{"compound": "AlN (aluminium nitride)", "system": "O interstitial defect (Oᵢ), μ_tot(q = +1) = 1 μB, μ_tot(q = 0) = 0 μB", "method": "DFT (r2SCAN)", "remark": "the same atoms are lower as another defect; such values missed their lab check", "effective vibrational energy ħΩ of the charge +1 state along the +1/0 configuration coordinate [meV]": 38, "E(q = 0, R_eq of q = +1) − E(q = 0, R_eq of q = 0) [eV]": 1.28, "Huang–Rhys factor in charge state 0, starting from the geometry of charge state +1": 23, "effective vibrational energy ħΩ of the charge 0 state along the +1/0 configuration coordinate [meV]": 50, "FWHM at 0 K of the luminescence from electron capture by a centre of charge +1 [eV]": 0.46}
{"compound": "uncovered (111) face of rhodium", "system": "band of the C-H stretch of CH2 bonded to C and two Rh (mixed with the C-H stretch of CH3 bonded to C; the higher in wavenumber of 2 such; one mode per cell) at the reacting site before the step Et* + H* → C2H6 (earlier: C2H6 dissociates at a bond to H), cell area 1.0 nm²", "method": "r2SCAN+rVV10", "remark": "such values missed their lab check in r2SCAN+rVV10", "harmonic wavenumber [cm^-1]": 3012, "anharmonic wavenumber estimated from a Morse potential [cm^-1]": 2878, "harmonic vibrational frequency upon H-to-D isotopic substitution [cm^-1]": 2210}
{"compound": "HfZrO₄ (hafnium zirconate)", "space_group": "P2₁", "system": "Pt interstitial defect (Ptᵢ), atomically ordered alloy", "method": "DFT (r2SCAN)", "remark": "the guest may have taken a host atom's site", "nearest-neighbour Pt–Hf distance, charge state -2 [Å]": 2.41, "nearest-neighbour Pt–Hf distance, charge state -3 [Å]": 2.40}
{"compound": "Ru₂Al₃", "space_group": "I4/mmm", "system": "neutral Al-site vacancy (V_Al), Δμ_i ≤ 0 and vacancy E_f ≥ 0 as the only bounds on the rich limits, no limits from other compounds", "method": "PBEsol on r2SCAN geometries", "remark": "not checked against measurements", "Ru-rich formation energy [eV]": 2.03, "Al-rich formation energy [eV]": 3.15}
{"compound": "hydroxylated monoclinic ZrO2(-111), with 4.5 bridging OH per nm²", "system": "N atom (bonded to 2 C and Sn; one of 2 alike) of intact adsorbed Sn(NMe2)4, coverage 0.75 per nm²", "method": "HSE06 ΔSCF on r2SCAN+rVV10 geometries", "remark": "its lab check passed, but had no case like this; a bond of the surface opens", "E_B(N 1s) (adsorbate-free surface E_vac = 0, calibrated to one experimental line) [eV]": 402.12}
{"compound": "pristine p(2×2)-reconstructed Ge(100) with buckled dimers", "system": "adsorbed product of the step MeOH → OMe* + H* (MeOH dissociates at a bond to H), surface coverage 0.78 nm⁻²", "method": "r2SCAN on r2SCAN+rVV10 geometries", "remark": "the product may have lower forms", "adsorbate-induced vacuum level shift relative to the adsorbate-free surface [eV]": 0.07}
{"compound": "InGaZnO₄ (indium gallium zinc oxide)", "space_group": "P2/m", "system": "vanadium incorporated on the Ga sublattice, Ga and Zn ordered in rows, charge 0, spin 1, about Cs symmetry, nucleus: O with 1 V at 1.89 Å, 2 Zn at 1.98 Å and 1 Ga at 2.15 Å, 1.89 Å from the atom with the most spin", "method": "DD-PBE0 on HSE06 geometries", "a_iso(¹⁷O) [MHz]": 3.19, "A_dip(¹⁷O) (A∥ = A_iso + 2A_dip) [MHz]": -2.14, "¹⁷O quadrupole coupling constant [MHz]": 2.20, "site spin magnetisation (Voronoi-cell integration) [electrons]": 0.016}
{"compound": "amorphous Ga-Zn mixed oxide with a molar Ga-to-Zn ratio of 1:5", "system": "Zn atom (bonded to 4 O; 3.00 Å from the defect) at an O vacancy (charge 0; the missing O was bonded to 2 Ga and 1 Zn; nearest metals Ga at 1.5 Å, Ga at 1.5 Å, Zn at 2.1 Å, Zn at 3.0 Å and Zn at 3.4 Å)", "method": "LAK on r2SCAN geometries", "remark": "such values missed their lab check; a learned potential made the glass", "⁶⁷Zn NMR quadrupolar coupling parameter C_Q [MHz]": 47.5}